Simulation summary

[HSE06] Cr2UO6 (P-31m) (remark: with a line 84% as strong at 474 cm⁻¹): ν (strongest IR line, HSE06) = 454 cm-1
[HSE06+D3] SnNaI3 (Cmc21, no. 36) (remark: with a line 89% as strong at 118 cm⁻¹): ν (strongest IR line, HSE06) = 85 cm-1
[HSE06+D3] CaLiCl3 (Cmc21, no. 36) (remark: with a line 94% as strong at 378 cm⁻¹): ν (strongest IR line, HSE06) = 241 cm-1
[HSE06] InZnAgTe3 (Cm, no. 8) (remark: with a line 85% as strong at 159 cm⁻¹): ν (strongest IR line, HSE06) = 170 cm-1
[HSE06] NiCu2TeO6 (Ibca, no. 73): ν (strongest IR line, HSE06) = 488 cm-1, band strength A of the most intense infrared absorption with the HSE06 hybrid functional = 633 km/mol per formula unit, ΣI_IR/V (all modes, HSE06) = 53.78 km/mol per Å³, strongest IR line intensity normalized to the sum of all IR intensities, calculated with HSE06 = 11 %, frequency of the highest optical mode at Γ calculated with the HSE06 hybrid functional, neglecting LO–TO splitting = 772 cm-1
[HSE06+D3] ZrGeO3 (R-3, no. 148) (remark: with a line 83% as strong at 413 cm⁻¹): ν (strongest IR line, HSE06) = 246 cm-1
[HSE06] BiMg2O4 (Fd-3m) (remark: with a line 86% as strong at 365 cm⁻¹): ν (strongest IR line, HSE06) = 466 cm-1
[HSE06] WMn3O6 (R-3, no. 148) (remark: with a line 81% as strong at 317 cm⁻¹): ν (strongest IR line, HSE06) = 553 cm-1
[HSE06+D3] Sb4S3 (Pnma, no. 62) (remark: with a line 95% as strong at 280 cm⁻¹): ν (strongest IR line, HSE06) = 336 cm-1
[HSE06] NiTeO3 (Pnma) (remark: with a line 81% as strong at 583 cm⁻¹): ν (strongest IR line, HSE06) = 620 cm-1
[HSE06] BiLaSrBaO6 (P-1, no. 2) (remark: with a line 84% as strong at 296 cm⁻¹): ν (strongest IR line, HSE06) = 521 cm-1
[HSE06] CrDy3O6 (R-3, no. 148) (remark: with a line 94% as strong at 450 cm⁻¹): ν (strongest IR line, HSE06) = 362 cm-1
[HSE06] ZrBa6O8 (Fm-3m, no. 225) (remark: with a line 94% as strong at 285 cm⁻¹): ν (strongest IR line, HSE06) = 138 cm-1
[HSE06] Cu5O10As2 (P-1, no. 2) (remark: with a line 94% as strong at 810 cm⁻¹): ν (strongest IR line, HSE06) = 482 cm-1
[HSE06] Ba2AgTeO6 (I4/m) (remark: with a line 100% as strong at 603 cm⁻¹): ν (strongest IR line, HSE06) = 342 cm-1
[HSE06] NiSb2O6 (P42/mnm) (remark: with a line 99% as strong at 481 cm⁻¹): ν (strongest IR line, HSE06) = 669 cm-1